Calculated properties

* adsorbate-free Pd(111), surface Pd atom (bonded to H and 9 Pd; level with the adsorbate-free surface's top heavy atom; one of 3 alike) beside the adsorbed product of the step SiH4 → SiH3* + H*, θ = 0.95 nm⁻²: r2SCAN ΔSCF on r2SCAN+rVV10 geometries (remark: its lab check passed, but had no case like this; the product may have lower forms) core-level Pd 3d5/2 binding energy (from the Fermi level, calibrated to one measured line) 335.02 eV, core-level Pd 3d5/2 binding-energy shift (relative to the substrate's own line) -0.06 eV, initial-state part of the Pd 3d5/2 shift (relative to the substrate's own line) -0.32 eV, final-state (screening) part of the Pd 3d5/2 shift (relative to the substrate's own line) 0.26 eV